Calculated properties

We ran ωB97M-V//ωB97X-D3(BJ) on the gas-phase dissociation C2H5Cl⁻ (in loosely held pieces) → CH2Cl⁻ + CH3 (parent molecule: chloroethane) (remark: not checked against measurements) and found that its dissociation energy at 0 K is 3.29 eV.

We ran rev-vdW-DF2 on SiHCl3 adsorbed on the Rh(111) surface (remark: some starts fell apart, so it may be short-lived) and found that its zero-point energy change on adsorption is 0.01 eV, its net Bader charge on the adsorbate is 0.02 e, its work function change on adsorption (one adsorbate per 1.01 nm²) is -0.95 eV and its highest harmonic wavenumber of the adsorbate is 2229 cm-1.

When the CH2C(O)CHCCHC + O → CHC(O)CHCCHC + OH reaction with all species adsorbed on Ru(0001) is calculated with harmonic transition-state theory on RPBE//rev-vdW-DF2, the log10 of the forward rate constant in s⁻¹ (200 °C, per site at unit coverages) is -6.6, the log10 of the forward rate constant in s⁻¹ (300 °C, per site at unit coverages) is -3.1, the log10 of the forward rate constant in s⁻¹ (400 °C, per site at unit coverages) is -0.7 and the log10 of the backward rate constant in s⁻¹ (300 °C, per site at unit coverages) is 5.0.

When the Cr_Zr defect in polar orthorhombic ZrO2 is calculated with r²SCAN with HSE06 band edges (remark: this method missed its lab check), the highest stable charge is 2 e and the lowest stable charge is -2 e.

When an O atom (neighbours In at 2.13 Å (which has 5 O), In at 2.15 Å (6 O), In at 2.16 Å (6 O)) in amorphous InGaZnO4 with a low mass density of 5.24 g cm⁻³ (non-defective cell, melt-quench realization 2, spectrum broadened by 1 eV, photon energies calibrated using the experimental ZnO peak) is calculated with LAK with a full core hole on r²SCAN geometries (remark: not checked against measurements; a learned potential made the glass), the peak cross-section of the O K-edge absorption (1st of 3 peaks) is 1.19 Mb, the peak cross-section of the O K-edge absorption (2nd of 3 peaks) is 0.65 Mb and the peak cross-section of the O K-edge absorption (3rd of 3 peaks) is 0.48 Mb.

When the As_Mg defect in normal spinel MgAl2O4 is calculated with r²SCAN with HSE06 band edges (remark: an unsure finite-size correction; such peaks were too low in GaN), the emission peak if radiative (electron capture at charge +3) is 2.10 eV.

When a slab model of the tetragonal HfO2 (112) surface (P42/nmc, free-standing, 8 cation layers) (Miller indices refer to a 3.6 × 3.6 × 5.2 Å cell, 3 O per 36 Å² cell on each surface replaced by 2 F each) is calculated with r²SCAN+rVV10 (remark: not checked against measurements; the film left that phase as it relaxed, and what it became depends on the search), the excess stress per face along the cell's 5.04 Å edge (positive if tensile) is 1.07 N/m, the excess stress per face perpendicular to the cell's 5.04 Å edge (positive if tensile) is -0.12 N/m and the magnitude of the shear excess stress per face along the cell's 5.04 Å edge is 0.03 N/m.

We ran a collision-limit estimate on r²SCAN-D4//PBE0-D3(BJ) on the gas-phase reaction RuBr → Ru + Br (remark: not checked against measurements; spin-orbit coupling is treated only roughly) and found that its log10 of an upper bound on the high-pressure rate constant in s⁻¹ (200 °C) is -18.9, its log10 of an upper bound on the high-pressure rate constant in s⁻¹ (300 °C) is -13.1 and its log10 of an upper bound on the high-pressure rate constant in s⁻¹ (400 °C) is -8.9.

When the added Mo atom (originally bonded to 4 Mo) carrying 3 CO on Mo(110) with a single adatom (periodic surface cell, 1.75 nm² in area) is calculated with r²SCAN+rVV10 (remark: a state may be metastable; a structure isn't fully relaxed), the Bader charge of the Mo atom is 1.20 e, the total Bader charge of the ligands is -4.00 e, the outward displacement of the Mo atom is 0.45 Å and the number of the Mo atom's remaining bonds to the surface is 0.0.

We ran RPBE on 5-atom Ir cluster on the Co(0001) surface (best structure from the search, no reaction with the substrate) (remark: the same calculation in r2SCAN+rVV10 missed its lab check; a larger cell may hold a lower, longer shape; rests on an intact structure that is metastable against reacting with the surface) and found that its binding energy per atom against isolated adatoms (positive if bound) is 0.53 eV, its energy to detach one atom as an isolated adatom is 0.73 eV, its energy per atom relative to the bulk metal is 1.03 eV, its binding energy per atom against free atoms (positive if bound) is 5.50 eV and its energy to split into adsorbed clusters of 3 and 2 atoms is 1.25 eV.

When an O atom (in a molecule with no bond to the surface; bonded to H and O; donating an H bond to O; one of 2 alike) of intact adsorbed H2O2 on amorphous SiO2 surface at a coverage of 4.1 OH per nm² (surface coverage 0.69 nm⁻²) is calculated with HSE06 ΔSCF on r²SCAN+rVV10 geometries (remark: not checked against measurements; one small patch, and a learned potential made the glass; the surface is metastable, as it has a lower form; less sure, as electrons probably drifted into a level that the hole pulls down), the core-level O 1s binding-energy shift (relative to O bonded to H and O in gaseous H2O2) is -0.78 eV.

When a Si atom (in F3Si; bonded to 3 F, and to Ru of the surface) of reacted SiF4 (split into F3Si (on Ru) and F (on Al and Ru)) on clean RuAl(110) (surface coverage 1.00 nm⁻²) is calculated with r²SCAN ΔSCF on r²SCAN+rVV10 geometries (remark: its lab check passed, but had no case like this; other products may be lower), the core-level Si 2p3/2 binding energy (from the Fermi level, calibrated to one measured line) is 101.35 eV.